First-principles data

DFT (r2SCAN) gives Al2GaTe3 in C2/m an ion-clamped dielectric constant (r²SCAN) of 6.82.
Experiment gives GaAgTe2 (I-42d) an electronic permittivity of 11.86 (in the basal plane, 300 K). DFT (r2SCAN) predicts that chalcopyrite GaAgTe2 has an ion-clamped dielectric constant (r²SCAN) of 9.92.